{"formula": "clean Al(111)", "case": "F atom (bonded to 2 Al of the surface) of reacted NF3 (split into N (on Al) and 3 × F (on Al)), adsorption density 0.91 nm⁻²", "xc": "r2SCAN+rVV10", "remark": "other products may be lower", "shortest F–Al bond length to the surface [Å]": 1.83, "maximum F–Al bond distance to the substrate [Å]": 1.85, "height z (z = 0 at the top heavy atom of the adsorbate-free surface) [Å]": 1.9}